Simulation summary

- Mg3ZnCd2Cl6 [C2/m, #12]: HSE (remark: doubtful: the cell and its end members may not have kept one structure) energy of mixing from MgCdCl2 and MgZnCl2 in the R-3m structure -0.381 meV/atom